DFT results

HSE06 predicts that oxygen vacancy near the a-HfO$_2$/a-InGaZn$_4$O$_7$ interface (a-HfO$_2$ side, 0.2 Å from interface 1, local coordination 2 Hf + 1 Zn) (remark: one site in one model; one charge is only metastable; the defect moves or rebonds away from this site; includes a wider rearrangement of the stack; not converged with the cell's size; a lower structure may be missing; this method missed its lab check) has a (+2/+1) charge transition level above the a-InGaZn$_4$O$_7$ VBM of 5.34 eV, an E$_{CBM}$(a-InGaZn$_4$O$_7$) − ε(+2/+1) of -2.86 eV, a (+2/+1) charge transition level above the a-HfO$_2$ VBM of 5.05 eV and an E$_{CBM}$(a-HfO$_2$) − ε(+2/+1) of 0.51 eV.
HSE06 predicts that N_O + H near the interface of amorphous Al$_2$O$_3$ on amorphous InGaZn$_4$O$_7$ (distance from interface 1 into the amorphous InGaZn$_4$O$_7$: 6.4 Å) (remark: one site in one model; a metastable level; the glass itself may hold the carrier; includes a wider rearrangement of the stack; this method missed its lab check) has a (+2/+1) charge transition level above the a-InGaZn$_4$O$_7$ VBM of 1.99 eV and a (+1/0) charge transition level above the a-InGaZn$_4$O$_7$ VBM of 0.59 eV.